Calculated properties

Crystal  Space group  Functional  Magnetic moment [Bohr magnetons per atom]
tetragonal GdNi₂Ge₂  I4/mmm, No. 139  PBE  0.0